Calculated properties

a-InZnO (In:Zn = 1:2), O atom (bonded to 2 In and 2 Zn; 3.16 Å from the defect) at interstitial H (charge -1; as H on metal; nearest metals Zn at 1.6 Å, In at 1.8 Å, Zn at 2.3 Å, Zn at 3.3 Å and In at 3.4 Å)
functional: DFT-r2SCAN
remark: such values missed their lab check; a learned potential made the glass; usually not the lowest form at this charge
quadrupole coupling C_Q of ¹⁷O: -1.03 MHz
field-gradient asymmetry η: 0.85

amorphous indium gallium zinc oxide with an atomic ratio of In:Ga:Zn = 10:1:1, O atom (bonded to 3 In; to 4 In without the defect; 3.47 Å from the defect) at an O vacancy holding two H (charge +2; as one H on metal and a hydroxyl; the missing O was bonded to 2 In and 1 Ga; nearest metals Ga at 1.8 Å, In at 2.0 Å, In at 2.3 Å, In at 3.2 Å and In at 3.5 Å)
functional: LAK on r2SCAN geometries
remark: such values missed their lab check; a learned potential made the glass
quadrupole coupling C_Q of ¹⁷O: 2.08 MHz